DFT results

| compound | symmetry | system | functional | remark | ¹⁷O principal hyperfine coupling constant (smallest in magnitude) [MHz] | ¹⁷O HFC principal value Aii (second largest in magnitude) [MHz] | ¹⁷O HFC principal value Aii (greatest in magnitude) [MHz] | core contribution to the ¹⁷O Fermi contact term [MHz] |
|---|---|---|---|---|---|---|---|---|
| α-quartz silica | P3221 | copper incorporated on the silicon sublattice (Cu_Si), charge +1, spin 2, about C2 symmetry, nucleus: O with 1 Si at 1.65 Å and 1 Cu at 1.74 Å, 1.74 Å from the atom with the most spin, mean of 2 alike | HSE06 hybrid DFT | a lower, rearranged state exists | 5.95 | -9.28 | -40.0 | 16.7 |